{"formula": "BaPd2Si", "sg": "R-3m, No. 166", "xc": "DFT (r2SCAN)", "unscreened plasma energy of free electrons [eV]": 5.81, "least unscreened plasma energy over polarisations [eV]": 1.89, "lowest plasmon [eV]": 10.71, "plasmonic quality −ε1/ε2 at 633 nm": 0.24, "sunlight absorbed by an opaque piece [%]": 39, "daylight through a 10 nm film [%]": 40}
{"formula": "Sr2Pt6GaGe", "sg": "C2/m, No. 12", "xc": "DFT (r2SCAN)", "unscreened plasma energy of free electrons [eV]": 3.21, "least unscreened plasma energy over polarisations [eV]": 2.50, "sunlight absorbed by an opaque piece [%]": 45, "daylight through a 10 nm film [%]": 26, "width of hyperbolic range [eV]": 0.00, "mean interband ε2 from 800 to 2500 nm": 29}
{"formula": "Y3PtIn3Si2", "sg": "P-62m", "xc": "DFT (r2SCAN)", "unscreened plasma energy of free electrons [eV]": 3.31, "least unscreened plasma energy over polarisations [eV]": 2.97, "lowest plasmon [eV]": 13.78, "sunlight absorbed by an opaque piece [%]": 49, "daylight through a 10 nm film [%]": 20, "width of hyperbolic range [eV]": 0.00}
{"formula": "In6GaBi2", "sg": "Amm2, No. 38", "xc": "r2SCAN+rVV10", "unscreened plasma energy of free electrons [eV]": 5.43, "least unscreened plasma energy over polarisations [eV]": 5.24, "lowest plasmon [eV]": 11.61, "plasmonic quality −ε1/ε2 at 633 nm": 0.84, "sunlight absorbed by an opaque piece [%]": 21, "daylight through a 10 nm film [%]": 12}
{"formula": "Ca2LaCu2Al7", "sg": "R-3m, No. 166", "xc": "DFT (r2SCAN)", "unscreened plasma energy of free electrons [eV]": 4.01, "least unscreened plasma energy over polarisations [eV]": 3.30, "lowest plasmon [eV]": 13.58, "plasmonic quality −ε1/ε2 at 633 nm": 0.24, "sunlight absorbed by an opaque piece [%]": 36, "daylight through a 10 nm film [%]": 20}
{"formula": "La3Ga", "sg": "Pm-3m, No. 221", "xc": "DFT (r2SCAN)", "unscreened plasma energy of free electrons [eV]": 4.20, "lowest plasmon [eV]": 10.24, "plasmonic quality −ε1/ε2 at 633 nm": 0.42, "sunlight absorbed by an opaque piece [%]": 32, "daylight through a 10 nm film [%]": 17, "mean interband ε2 from 800 to 2500 nm": 43}
{"formula": "Pd5Ge2", "sg": "C2/c, No. 15", "xc": "DFT (r2SCAN)", "unscreened plasma energy of free electrons [eV]": 3.33, "least unscreened plasma energy over polarisations [eV]": 2.76, "plasmonic quality −ε1/ε2 at 633 nm": 0.17, "sunlight absorbed by an opaque piece [%]": 41, "daylight through a 10 nm film [%]": 27, "width of hyperbolic range [eV]": 0.00}
{"formula": "BaIrZn2In", "sg": "P4/mmm, No. 123", "xc": "DFT (r2SCAN)", "unscreened plasma energy of free electrons [eV]": 3.03, "least unscreened plasma energy over polarisations [eV]": 2.91, "lowest plasmon [eV]": 11.71, "sunlight absorbed by an opaque piece [%]": 61, "daylight through a 10 nm film [%]": 32, "width of hyperbolic range [eV]": 0.03}
{"formula": "Mg2Ni3Ga", "sg": "R-3m, No. 166", "xc": "DFT (r2SCAN)", "unscreened plasma energy of free electrons [eV]": 3.84, "least unscreened plasma energy over polarisations [eV]": 3.19, "lowest plasmon [eV]": 14.11, "plasmonic quality −ε1/ε2 at 633 nm": 0.73, "sunlight absorbed by an opaque piece [%]": 35, "daylight through a 10 nm film [%]": 32}
{"formula": "Cu2SBr2", "sg": "C2/m, No. 12", "xc": "DFT (r2SCAN)", "unscreened plasma energy of free electrons [eV]": 1.47, "least unscreened plasma energy over polarisations [eV]": 1.11, "lowest plasmon [eV]": 16.95, "sunlight absorbed by an opaque piece [%]": 77, "daylight through a 10 nm film [%]": 87, "width of hyperbolic range [eV]": 0.16}
{"formula": "Pd2PtAu9", "sg": "P4/mmm, No. 123", "xc": "DFT (r2SCAN)", "unscreened plasma energy of free electrons [eV]": 6.94, "lowest plasmon [eV]": 21.43, "plasmonic quality −ε1/ε2 at 633 nm": 0.49, "sunlight absorbed by an opaque piece [%]": 34, "daylight through a 10 nm film [%]": 32, "width of hyperbolic range [eV]": 0.00}
{"formula": "Sc2Cu2Zn15", "sg": "R-3m", "xc": "DFT (r2SCAN)", "unscreened plasma energy of free electrons [eV]": 4.13, "least unscreened plasma energy over polarisations [eV]": 3.88, "lowest plasmon [eV]": 12.87, "plasmonic quality −ε1/ε2 at 633 nm": 0.07, "sunlight absorbed by an opaque piece [%]": 36, "daylight through a 10 nm film [%]": 24}
{"formula": "Cu2Au2Ga", "sg": "C2/c, No. 15", "xc": "DFT (r2SCAN)", "unscreened plasma energy of free electrons [eV]": 6.67, "least unscreened plasma energy over polarisations [eV]": 6.12, "lowest plasmon [eV]": 12.58, "plasmonic quality −ε1/ε2 at 633 nm": 1.5, "sunlight absorbed by an opaque piece [%]": 25, "daylight through a 10 nm film [%]": 35}
{"formula": "ZrB", "sg": "Pnma, No. 62", "xc": "DFT (r2SCAN)", "unscreened plasma energy of free electrons [eV]": 4.41, "least unscreened plasma energy over polarisations [eV]": 3.41, "lowest plasmon [eV]": 19.21, "sunlight absorbed by an opaque piece [%]": 51, "daylight through a 10 nm film [%]": 31, "width of hyperbolic range [eV]": 0.00}
{"formula": "Nb2VRu5", "sg": "Pbam, No. 55", "xc": "DFT (r2SCAN)", "unscreened plasma energy of free electrons [eV]": 3.32, "least unscreened plasma energy over polarisations [eV]": 2.80, "lowest plasmon [eV]": 10.62, "sunlight absorbed by an opaque piece [%]": 39, "daylight through a 10 nm film [%]": 9, "width of hyperbolic range [eV]": 0.00}
{"formula": "Sc4HfRu", "sg": "P4/mmm, No. 123", "xc": "DFT (r2SCAN)", "unscreened plasma energy of free electrons [eV]": 2.64, "least unscreened plasma energy over polarisations [eV]": 1.76, "lowest plasmon [eV]": 13.32, "plasmonic quality −ε1/ε2 at 633 nm": 0.18, "sunlight absorbed by an opaque piece [%]": 44, "daylight through a 10 nm film [%]": 34}
{"formula": "Zr2SbAs", "sg": "P6_3/mmc, No. 194", "xc": "DFT (r2SCAN)", "unscreened plasma energy of free electrons [eV]": 2.50, "least unscreened plasma energy over polarisations [eV]": 2.18, "lowest plasmon [eV]": 17.82, "sunlight absorbed by an opaque piece [%]": 48, "daylight through a 10 nm film [%]": 27, "width of hyperbolic range [eV]": 0.00}
{"formula": "Ta5Mo4Mn", "sg": "P4/mmm", "xc": "DFT (r2SCAN)", "unscreened plasma energy of free electrons [eV]": 6.74, "least unscreened plasma energy over polarisations [eV]": 5.86, "lowest plasmon [eV]": 15.06, "plasmonic quality −ε1/ε2 at 633 nm": 0.04, "sunlight absorbed by an opaque piece [%]": 36, "daylight through a 10 nm film [%]": 23}
{"formula": "InSn2Bi", "sg": "P4/mmm, No. 123", "xc": "r2SCAN+rVV10", "unscreened plasma energy of free electrons [eV]": 9.59, "least unscreened plasma energy over polarisations [eV]": 9.48, "lowest plasmon [eV]": 12.88, "plasmonic quality −ε1/ε2 at 633 nm": 1.4, "sunlight absorbed by an opaque piece [%]": 14, "daylight through a 10 nm film [%]": 13}
{"formula": "Zr2Zn2Al", "sg": "P4/mbm, No. 127", "xc": "DFT (r2SCAN)", "unscreened plasma energy of free electrons [eV]": 3.31, "least unscreened plasma energy over polarisations [eV]": 3.14, "lowest plasmon [eV]": 15.34, "sunlight absorbed by an opaque piece [%]": 44, "daylight through a 10 nm film [%]": 21, "width of hyperbolic range [eV]": 0.00}
{"formula": "MgNiPdIn", "sg": "F-43m, No. 216", "xc": "DFT (r2SCAN)", "unscreened plasma energy of free electrons [eV]": 7.09, "lowest plasmon [eV]": 13.29, "plasmonic quality −ε1/ε2 at 633 nm": 0.20, "sunlight absorbed by an opaque piece [%]": 34, "daylight through a 10 nm film [%]": 35, "mean interband ε2 from 800 to 2500 nm": 6.6}
{"formula": "SrLa2AlN", "sg": "P4/mmm, No. 123", "xc": "r2SCAN+rVV10", "unscreened plasma energy of free electrons [eV]": 2.10, "lowest plasmon [eV]": 10.91, "sunlight absorbed by an opaque piece [%]": 52, "daylight through a 10 nm film [%]": 32, "width of hyperbolic range [eV]": 0.00, "mean interband ε2 from 800 to 2500 nm": 18}
{"formula": "Mg3MnAu4", "sg": "P4/mmm, No. 123", "xc": "DFT (r2SCAN)", "unscreened plasma energy of free electrons [eV]": 7.54, "least unscreened plasma energy over polarisations [eV]": 7.37, "plasmonic quality −ε1/ε2 at 633 nm": 1.7, "sunlight absorbed by an opaque piece [%]": 18, "daylight through a 10 nm film [%]": 28, "width of hyperbolic range [eV]": 0.00}
{"formula": "Ba4LaSe5", "sg": "I4/mmm, No. 139", "xc": "r2SCAN+rVV10", "unscreened plasma energy of free electrons [eV]": 2.10, "least unscreened plasma energy over polarisations [eV]": 1.05, "lowest plasmon [eV]": 0.96, "interband onset [eV]": 1.04, "width of clear window above plasmon [eV]": 0.08, "sunlight absorbed by an opaque piece [%]": 80}
{"formula": "SrRhAl3", "sg": "P4/nmm", "xc": "DFT (r2SCAN)", "unscreened plasma energy of free electrons [eV]": 3.11, "least unscreened plasma energy over polarisations [eV]": 2.38, "lowest plasmon [eV]": 14.19, "plasmonic quality −ε1/ε2 at 633 nm": 0.07, "sunlight absorbed by an opaque piece [%]": 44, "daylight through a 10 nm film [%]": 24}
{"formula": "Pr2Ni2Sn", "sg": "Immm, No. 71", "xc": "DFT (r2SCAN)", "unscreened plasma energy of free electrons [eV]": 3.22, "least unscreened plasma energy over polarisations [eV]": 2.97, "lowest plasmon [eV]": 13.21, "plasmonic quality −ε1/ε2 at 633 nm": 0.04, "sunlight absorbed by an opaque piece [%]": 43, "daylight through a 10 nm film [%]": 23}
{"formula": "TiRh5In4", "sg": "P4/mmm, No. 123", "xc": "DFT (r2SCAN)", "unscreened plasma energy of free electrons [eV]": 3.61, "least unscreened plasma energy over polarisations [eV]": 3.28, "lowest plasmon [eV]": 13.81, "sunlight absorbed by an opaque piece [%]": 46, "daylight through a 10 nm film [%]": 29, "width of hyperbolic range [eV]": 0.00}
{"formula": "Hf4PTe5", "sg": "C2/m, No. 12", "xc": "r2SCAN+rVV10", "unscreened plasma energy of free electrons [eV]": 2.28, "least unscreened plasma energy over polarisations [eV]": 1.08, "lowest plasmon [eV]": 18.28, "sunlight absorbed by an opaque piece [%]": 56, "daylight through a 10 nm film [%]": 30, "width of hyperbolic range [eV]": 0.34}
{"formula": "Nb3WMo", "sg": "C2/m, No. 12", "xc": "DFT (r2SCAN)", "unscreened plasma energy of free electrons [eV]": 6.51, "least unscreened plasma energy over polarisations [eV]": 6.18, "lowest plasmon [eV]": 10.86, "plasmonic quality −ε1/ε2 at 633 nm": 0.14, "sunlight absorbed by an opaque piece [%]": 33, "daylight through a 10 nm film [%]": 17}
{"formula": "ScTa6C3S6", "sg": "C2/m, No. 12", "xc": "DFT (r2SCAN)", "unscreened plasma energy of free electrons [eV]": 3.88, "least unscreened plasma energy over polarisations [eV]": 1.20, "lowest plasmon [eV]": 21.96, "sunlight absorbed by an opaque piece [%]": 52, "daylight through a 10 nm film [%]": 47, "width of hyperbolic range [eV]": 0.74}
{"formula": "TiNi7", "sg": "Fm-3m, No. 225", "xc": "DFT (r2SCAN)", "unscreened plasma energy of free electrons [eV]": 3.69, "lowest plasmon [eV]": 10.75, "plasmonic quality −ε1/ε2 at 633 nm": 0.29, "sunlight absorbed by an opaque piece [%]": 33, "daylight through a 10 nm film [%]": 15, "mean interband ε2 from 800 to 2500 nm": 60}
{"formula": "Hf2Zn2Al", "sg": "Cmmm, No. 65", "xc": "DFT (r2SCAN)", "unscreened plasma energy of free electrons [eV]": 3.60, "least unscreened plasma energy over polarisations [eV]": 2.91, "lowest plasmon [eV]": 16.30, "plasmonic quality −ε1/ε2 at 633 nm": 0.06, "sunlight absorbed by an opaque piece [%]": 43, "daylight through a 10 nm film [%]": 26}